First-principles data

Zr4CN3 (P-3m1), (11-20) surface, 4.8 Å film by DFT-HSE06 (remark: doubtful: it includes the strain energy of another functional's geometry) → specific surface energy 2.76 J/m²
TiNbV (P4/nmm), (110) face, 8.9 Å thick film by DFT-HSE06 (remark: doubtful: it includes the strain energy of another functional's geometry) → specific surface energy 2.28 J/m²
Cs2Sb2Al2O7 (P-3m1), (10-11) face, 8.7 Å thick film by DFT (LDA) → specific surface energy 0.98 J/m²
Zn2VO4 (C2/m), (100) surface, 5.1 Å film by DFT-HSE06 (remark: doubtful: it includes the strain energy of another functional's geometry) → specific surface energy 0.58 J/m²
NiCuSn2 (P-3m1), (10-10) face, 13.9 Å thick film by r2SCAN+rVV10 → specific surface energy 1.34 J/m²
Ni2InGa2 (P-3m1), (10-10) face, 11.0 Å thick film by mBEEF (remark: doubtful: it includes the strain energy of another functional's geometry) → specific surface energy 1.51 J/m²
Tl3In2I5 (C2/m), (110) surface, 9.2 Å film by DFT-PBEsol → specific surface energy 0.17 J/m²
CaNi2Cu4 (I4/mmm), (100) face, 9.3 Å thick film by DFT-HSE06 (remark: doubtful: it includes the strain energy of another functional's geometry) → specific surface energy 1.18 J/m²
Sc4SiPS2 (I-4m2), (100) face, 13.1 Å thick film by DFT-r2SCAN → specific surface energy 0.77 J/m²
SrRuGe3 (I4mm), (100) face, 13.3 Å thick film by MACE-MPA-0 (machine-learned potential) → specific surface energy 0.81 J/m²
Fe3Pt4Ni2 (C2/m), (001) face, 7.6 Å thick film by DFT-HSE06 (remark: doubtful: it includes the strain energy of another functional's geometry) → specific surface energy 1.96 J/m²
Sc3Pt2 (P-3m1), (10-10) surface, 15.7 Å film by SevenNet-l3i5 (machine-learned potential) → specific surface energy 1.18 J/m²
Cu3Al4 (R-3m), (11-20) face, 4.2 Å thick film by EAM (force field) → specific surface energy 1.39 J/m²
Ta2WMo8 (C2/m), (100) face, 15.5 Å thick film by rMS-RPBEl (remark: doubtful: it includes the strain energy of another functional's geometry) → specific surface energy 3.34 J/m²
Ra2GeO4 (I4/mmm), (001) face, 13.3 Å thick film by DFT-r2SCAN → specific surface energy 0.27 J/m²
CaAuIn (Pnma), (100) surface, 3.6 Å film by DFT-PBEsol → specific surface energy 0.85 J/m²
Fe2Pd8Al (C2/m), (001) surface, 5.8 Å film by DFT-PBEsol → specific surface energy 2.04 J/m²
CdZn3Se2Te2 (R3m), (11-20) face, 6.3 Å thick film by HISS (remark: doubtful: it includes the strain energy of another functional's geometry) → specific surface energy 0.35 J/m²
In3BAs2Sb2 (Cm), (010) face, 6.3 Å thick film by r2SCAN+D4 (remark: doubtful: it includes the strain energy of another functional's geometry) → specific surface energy 0.61 J/m²
In4GaTe3Se2 (R-3m), (11-20) face, 6.3 Å thick film by DFT-PBEsol (remark: doubtful: the cell's symmetry or starting geometry may have kept it from a lower structure) → specific surface energy 0.37 J/m²
TiCrN (P4/nmm), (100) face, 4.4 Å thick film by PET-OMat-S (machine-learned potential) → specific surface energy 2.86 J/m²
CdHg2Zn2Te5 (C2), (100) face, 5.0 Å thick film by DFT-HSE06 → specific surface energy 0.27 J/m²
CeCoC2 (Cc), (010) face, 10.4 Å thick film by DFT-r2SCAN → specific surface energy 1.45 J/m²
Ni2AuCu8 (C2/m), (001) face, 11.0 Å thick film by vdW-DF3-opt1 (remark: doubtful: it includes the strain energy of another functional's geometry) → specific surface energy 2.35 J/m²